- tantalum(IV) selenide (#187), Cd atom occupying a Ta lattice site (CdTa) (site 3 of 3), 1 in 12: HSE06+D3(BJ) density of states within about 0.4 eV of the Fermi level 0.482 states/eV per atom